crystal; symmetry; case; functional; maximum distance from Hg to its first-shell neighbors [angstrom]; strain perpendicular to the (001) plane [%]
CdZn3Hg2S5Se; Cm; +3.6% biaxial strain in the (001) plane; HSE06 hybrid DFT; 2.657; -2.666